Computed values

Formula; Symmetry; System; Method; Remark; Result
YNiSb; F-43m; (100)-oriented surface, Ni termination above YSb, from the bulk band edges; r²SCAN; -; electron affinity 3.42 eV
Mn0.222Pd0.778NiAs; P-62m; random substitutional alloy; r²SCAN; -; "alloy formation energy relative to the end members 4.2 meV/atom; ΔH_mix/[x(1 − x)] 0.074 eV per shared site; ρ_calc 9.23 g/cc; relative volume of mixing ΔV_mix/V_Vegard -0.3 %"
h-BN; -; Al substitutional on B paired with a C substitutional on B; HSE; "some electrons of Al_B–C_B(-2) may be the host's own; the host may rearrange around Al_B–C_B(-2); shallow levels aren't counted"; q_min (most negative stable charge) -2 e
tetragonal double perovskite Sr2ZnWO6; -; (101)-oriented surface, half a plane of Zn termination above O, from the bulk band edges; r²SCAN; -; IP 5.18 eV
YRhO3; Pnma; (001)-oriented surface, 2 O termination above O; r²SCAN; -; specific surface energy 1.86 J/m^2
luzonite-type In0.25Ga0.75P; -; P-on-In antisite; HSE; further charges may be stable; "charge-state transition level (2+/0) referenced to the VBM 1.25 eV; charge-state transition level (2+/0) under the CBM 0.79 eV; charge-state transition level (0/1-) referenced to the VBM 2.04 eV; charge-state transition level (0/1-) under the CBM 0.00 eV"
BaZrO3; R-3c; Zr interstitial; r2SCAN with HSE06 band edges; -; "number of unpaired electrons in the +4 charge state 0.00; number of unpaired electrons in the +3 charge state 1; number of unpaired electrons in the -1 charge state 3; number of unpaired electrons in the -2 charge state 0.00"
TaNbO5; P21/c; (001)-oriented surface, 2 O termination above Nb, from the bulk band edges; HSE; -; IP 9.56 eV
PrHo3S6; P21/m; Zr substitutional on Pr; r2SCAN with HSE06 band edges; "further charges may be stable; 4f levels left out"; "charge-state transition level (1+/0) referenced to the VBM 1.48 eV; charge-state transition level (1+/0) under the CBM 0.31 eV"
C4H4BrN2NaO3; C2/c; C vacancy, site 8f at 0.21 0.05 0.67, in equilibrium with the phases into which the crystal would decompose; r2SCAN+rVV10 with HSE06 band edges; -; defect formation energy E^f for a mid-gap Fermi level 0.61 eV
Ag4HgGe2S7; Cc; Ag-on-Hg antisite, in the growth that favours it most; r2SCAN with HSE06 band edges; -; "defect formation energy at the valence band maximum (q = 0) 0.68 eV; defect formation energy at the valence band maximum (q = -1) 0.78 eV"
La6SiP2Se3; C2/m; (001)-oriented surface, P termination above La, Se, La and P; r2SCAN+rVV10; -; WF 4.20 eV